Simulation summary

Crystal; Case; Functional; Remark; Result
amorphous MoO3 surface bearing 4.1 OH groups per square nanometer, a model of the native oxide on Mo metal; "reaction C4H10O3P* + H2 → BuPO3H2 + H* at a full inhibitor layer of butylphosphonic acid (bound by BuPO3H2 + OH* → PC4H10O3* + H2O; 3.4 per nm²), 1.46 nm² cell"; optB88-vdW//r²SCAN+rVV10; "r2SCAN+rVV10 missed its lab check on layers' densities and losses; from a constrained structure, not a true saddle; one patch of a glass that a learned potential made; the reference surface relaxed to a lower form"; "Ea from the adsorbed state 1.42 eV; TS energy relative to separated reactants 1.31 eV"
amorphous WO3, OH coverage 4.1 nm⁻² (native WOx model); "reaction C4H10O3P* + H2 → BuPO3H2 + H* at a full inhibitor layer of butylphosphonic acid (bound by BuPO3H2 + OH* → PC4H10O3* + H2O; 1.4 per nm²), 1.46 nm² cell"; HSE06-D3(BJ)//r²SCAN+rVV10; "r2SCAN+rVV10 missed its lab check on layers' densities and losses; a lower path may exist; one patch of a glass that a learned potential made"; "Ea from the adsorbed state 2.19 eV; TS energy relative to separated reactants 2.10 eV"
2×1 reconstruction of Si(100) with one NH2 and one H coadsorbed on each dimer and NH2 at the same end of every dimer in a row; "reaction Si-H* + Ru(EtCp)2 → Si-Ru(EtCp)* + EtCpH (Ru(EtCp)2 = bis(ethylcyclopentadienyl)ruthenium) at a full inhibitor layer of butanethiol (bound by BuSH + NH2* → C4H9S* + NH3; 3.4 per nm²), less one molecule per cell,, 1.18 nm² cell"; r²SCAN+rVV10; "not checked against measurements; a spectator ligand has slipped on or left its metal; an unconfirmed saddle; crowded by its periodic images"; Ea from the adsorbed state 2.38 eV
bare TiN(100); "reaction Mo(CO)6 → Mo(CO)5* + CO* at a full inhibitor layer of 1,3-dimethylimidazol-2-ylidene (bound by IMe → C5H7N2* + ½ H2; 3.4 per nm²), 1.78 nm² cell"; r²SCAN+rVV10; "not checked against measurements; an unconfirmed saddle; its electronic state is in doubt; the adsorbed precursor is ionized, so this holds only at about one per cell"; Ea from the adsorbed state 0.50 eV
β-Si3N4(0001) with 6.0 OH and 6.0 NH per nm², carrying the product of O-H* + Ru(PhEt)(Et-chd) → O-Ru(PhEt)(Et-chd·H)*; reaction Ru(PhEt)(Et-chd·H)* + H2 → RuH(PhEt)* + Et-chd·H2, 1.50 nm² cell; ωB97M-V//r²SCAN+rVV10; "not checked against measurements; a lower path may exist; the slab has a lower form"; "Ea from the adsorbed state 0.92 eV; TS energy relative to separated reactants 0.83 eV"
methylated amorphous SiO2 with 2.8 Si-CH3/nm² and 1.4 OH/nm² (model of SiOCH); "reaction C4H11O3Si* + H2 → Si(nBu)(OH)3 + H* at a full inhibitor layer of butyltrihydroxysilane (bound by Si(nBu)(OH)3 → SiC4H11O3* + H*; 2.8 per nm²), 1.45 nm² cell"; HSE06-D3(BJ)//r²SCAN+rVV10; "r2SCAN+rVV10 missed its lab check on layers' densities and losses; one patch of a glass that a learned potential made; the slab may have a lower form"; "Ea from the adsorbed state 2.63 eV; TS energy relative to separated reactants 2.52 eV; reaction energy from the separated reactants to the adsorbed products 1.35 eV; net reaction energy with reactants and products at infinite separation 2.33 eV; desorption energy of the gaseous by-product 0.97 eV"
amorphous TiO2 (4.1 OH/nm²) after O-H* + RuCpEt(CO)2 → O-Ru(C5H5)(CO)2* + C2H6; reaction Ru(C5H5)(CO)2* + H2 → RuH(C5H5)(CO)2* + H* (with that H on an atom that held the fragment), 1.46 nm² cell; ωB97M-V//r²SCAN+rVV10; "not checked against measurements; one patch of a glass that a learned potential made"; "Ea from the adsorbed state 1.26 eV; TS energy relative to separated reactants 1.14 eV"
Cu(111) (clean surface); "reaction C2F3O2* + H2 → CF3COOH + H* at a full inhibitor layer of CF3COOH (bound by CF3COOH → C2O2F3* + ½ H2; 6.1 per nm²), 1.48 nm² cell"; r²SCAN+rVV10; this method missed its lab check on layers' densities and losses; "Ea from the adsorbed state 0.72 eV; TS energy relative to separated reactants 0.69 eV; reaction energy from the separated reactants to the adsorbed products -0.11 eV; net reaction energy with reactants and products at infinite separation 0.80 eV; desorption energy of the gaseous by-product 0.91 eV"